We ran r2SCAN+rVV10 on C6H10Cl2CuN14 [P21/c] and found that its magnetisation μ0M is 0.033 T.
We ran r2SCAN on LaFe10Si2 (lanthanum iron silicide) [Immm, No. 71] and found that its magnetisation μ0M is 1.64 T and its DOS spin polarization at EF is -41 %.
We ran r2SCAN+rVV10 on K2Sc2PuS6 (potassium scandium plutonium sulfide) [C2/m, No. 12] and found that its magnetisation μ0M is 0.17 T.
We ran r2SCAN on EuCrO4(OH) [P21/c, No. 14] and found that its magnetisation μ0M is 0.70 T.